First-principles data

TiTa2NiSi4 [Pmm2] (at 3 GPa) was studied in DFT (LDA), where its calculated bandgap equals 0.0 eV.